Calculated properties

| crystal | symmetry | system | method | result | expt. |
|---|---|---|---|---|---|
| tetragonal AlGaAs<sub>2</sub> | P4/mmm | - | r²SCAN+rVV10 | density of electronic states g(E) within roughly 0.2 eV on either side of the Fermi level 0.481 states/eV per atom; average band velocity magnitude at E<sub>F</sub> 6.675 10⁵ m/s | - |
| cubic Zn<sub>4</sub>CuMn<sub>3</sub> | Im-3m | - | GGA-PBE | mean atomic volume 13.6 Å³/atom | - |
| tetragonal lead(II) titanate | - | - | GGA-PBE | computed E<sub>g</sub> 1.96 eV | - |
| LaVO3 | Pnma | - | DFT-LDA | computed E<sub>g</sub> 0.00 eV | optical gap 1.0 eV (perovskite, approximate value) |
| β-trisilicon tetranitride | - | +1% biaxial strain in (10-10), no Poisson relaxation | PBE+D3(BJ) | electron band mass 0.50 mₑ | Si3N4 (amorphous): electron mass 0.5 m_e (film, approximate value) |
| cubic strontium titanium trioxide | - | under uniaxial strain of -1.2% in the [111] direction | DFT-LDA | strain energy per atom 1.658 meV atom⁻¹; uniaxial stress (tension positive) -3.622 GPa | - |
| monoclinic titanium orthosilicate | C2 | - | GGA-PBEsol | unit-cell parameter a 5.598 angstrom; b-axis lattice constant 9.696 angstrom; c 9.091 angstrom; mass density 1.884 g/cm^3; average nearest-neighbor distance 1.666 angstrom; lattice angle β of the conventional cell 90.01 deg | - |
| tetragonal BiFeAsS | P4/nmm | - | SevenNet-l3i5 (machine-learned potential) | formation energy 0.10 eV per atom | - |